lone copper adatom at an A step on Cu(111) whose edge has tungsten in every second site
functional: RPBE
remark: the same calculation in r2SCAN+rVV10 missed its lab check on metal adatoms; the slab's magnetism may be an artefact; the added element's arrangement is assumed
energy change on adsorbing a free atom at the step's foot (negative if bound): -3.110 eV